First-principles data

CuIn3 (space group P2_1/m), (010) facet, slab thickness = 15.8 Å by HSEsol → N(E) within ~0.2 eV of EF 0.333 states/eV per atom
CaRuSn (space group P4/nmm), (100) surface, 13.5 Å film by HISS → N(E) within ~0.2 eV of EF 0.291 states/eV per atom